{"formula": "orthorhombic HfPdAl₂", "sg": "Cmcm, No. 63", "xc": "r2SCAN", "interband ε2 averaged over 800–2500 nm": 25}
{"formula": "La4O3N", "sg": "Pm-3m", "xc": "r2SCAN", "interband ε2 averaged over 800–2500 nm": 2.5}
{"formula": "monoclinic ordered MgGa₀.₅Al₀.₅", "sg": "P2₁/m, No. 11", "xc": "r2SCAN", "interband ε2 averaged over 800–2500 nm": 10}
{"formula": "hexagonal La₂CuAgSi₂", "sg": "P6̄m2, No. 187", "xc": "r2SCAN", "interband ε2 averaged over 800–2500 nm": 24}
{"formula": "hexagonal Cu₆AuZn", "sg": "P6̄m2, No. 187", "xc": "r2SCAN", "interband ε2 averaged over 800–2500 nm": 20}
{"formula": "hexagonal Ti₃MnRh₂Ga₃", "sg": "P6̄2m, No. 189", "xc": "r2SCAN", "interband ε2 averaged over 800–2500 nm": 20}
{"formula": "Ca2Au6Al3", "sg": "R-3c", "xc": "r2SCAN", "interband ε2 averaged over 800–2500 nm": 46}
{"formula": "monoclinic PdAg₄Au₃", "sg": "C2/m, No. 12", "xc": "r2SCAN", "interband ε2 averaged over 800–2500 nm": 15}
{"formula": "Ba2HfAs3", "sg": "Cmcm", "xc": "r2SCAN+rVV10", "interband ε2 averaged over 800–2500 nm": 2.8}
{"formula": "LaBiS", "sg": "P4/nmm", "xc": "r2SCAN+rVV10", "interband ε2 averaged over 800–2500 nm": 7.8}
{"formula": "YSc2Zn3", "sg": "P4/mmm", "xc": "r2SCAN", "interband ε2 averaged over 800–2500 nm": 13}
{"formula": "tetragonal Hf₁₀NbAlSb₄", "sg": "I422, No. 97", "xc": "r2SCAN", "interband ε2 averaged over 800–2500 nm": 36}